Computed values

Within WC, Pd₂CuSn₄ [No. 166] ((11-20) plane strained biaxially by +2%) is found to have a density of states N(E) averaged over approximately E_F ± 0.2 eV of 0.390 states/eV per atom, an elastic strain energy of 5.384 meV per atom and an avg. in-plane stress (+ = tension) of 1.913 GPa.